First-principles data

| crystal | space group | theory | heat of formation [eV per atom] |
|---|---|---|---|
| Zn2GaAl2 | #12 | r²SCAN | 0.10 |